crystal & symmetry & system & functional & remark & result \\
\hline
K2Pb2O3 (potassium lead oxide) & I2_13 & - & r²SCAN & - & shear modulus G 15 GPa; E-modulus 38 GPa \\
CoSc8Al7F48 & R-3 & (011) surface & r²SCAN & - & specific surface energy 0.8 J/m² \\
Ga2O3 & Ia-3 & (111) surface & r²SCAN & - & specific surface energy 1.0 J/m² \\
monoclinic InVO4 & C2/m & - & r²SCAN+rVV10 & - & formation energy -2.3 eV per atom \\
Eu-Zn compound EuZn5 & P6/mmm & (11-21) surface plane & r²SCAN & on (11−21), next to Eu and Zn & r2SCAN energy of NH3 fragments coadsorbed on neighboring sites -0.88 eV \\
Ba24NiSn7O40 (barium nickel tin oxide) & I-4 & - & r²SCAN & the magnetic order is undecided & magnetic moment per atom 0.1 Bohr magnetons per atom \\
TiV3N4 (titanium vanadium nitride) & Pm-3m & neutral nitrogen vacancy defect, N-rich & r²SCAN & - & defect formation enthalpy ΔH_f 2.0 eV \\
ZrMo2O8 (zirconium molybdenum oxide) & C2/m & molybdenum self-interstitial & the study of a defect in HSE06 (with r²SCAN+rVV10's lattice and size correction) & - & HSE06 depth of the defect's deepest level from the nearer band edge 2.16 eV \\
B1 Cu2 In1 S4 & I-4 & - & HSE06 & - & calculated E_gap 2.5 eV \\
Li2ZrN2 & P-3m1 & - & LDA & - & K_0 153 GPa \\
Hf2ZrN4 (hafnium zirconium nitride) & Fd-3m & (100) surface plane & r²SCAN & may be polar & specific surface energy 2.3 J/m² \\
Sc-Ir-Al compound Sc2Ir3Al & Cmmm & - & r²SCAN & - & formation energy -1.1 eV per atom \\
Ba4SnS5 & I4/m & - & r²SCAN+rVV10 & - & calculated minimum direct band gap 1.99 eV \\
Mo2AlGe3 (molybdenum aluminum germanide) & P3_212 & - & r²SCAN & - & mean atomic volume 15 A^3/atom \\
BaAg3Te3 (barium silver telluride) & P6_3/m & - & r²SCAN & another defect is cheaper & formation energy E_f of the most favorable swap defect between two different elements 1.73 eV \\
Mg1 O8 Sb4 & P1 & - & r²SCAN & - & shear modulus G 15 GPa; E-modulus 38 GPa \\
Ge1 In2 Mg1 N4 & Pmn2_1 & - & r²SCAN & - & K_0 149 GPa \\
Fe-Sn compound Fe5Sn & C2/m & - & r²SCAN & - & magnetic moment per atom 2.2 Bohr magnetons per atom \\
ZrPtSi (zirconium platinum silicide) & Pnma & - & PBEsol & - & magnetic moment per atom 0.0 Bohr magnetons per atom \\
Ge1 Mg2 P4 Sn1 & I-4 & - & r²SCAN & - & mean atomic volume 24 A^3/atom \\
In3 Se2 Te2 & R-3m & - & r²SCAN+rVV10 & - & calculated density 6.38 g/cm^3; E_hull (compound itself excluded from the hull) 47 meV per atom; cohesive energy per atom 3.12 eV per atom; N(E_F) 0.16 per eV per atom \\
Al4 As4 Cd1 S1 & R3m & (11-20) surface plane & HSE06, as a correction to r²SCAN+rVV10 & - & HSE06 ionization potential 5.77 eV; HSE06 electron affinity of the most stable surface 3.53 eV \\
ZrFe4Si2 (zirconium iron silicide) & P4_2/mnm & no spin & r²SCAN & - & mean atomic volume 12 A^3/atom \\
SrZrP2 (strontium zirconium phosphide) & R-3m & - & r²SCAN+rVV10 & - & formation energy -1.4 eV per atom \\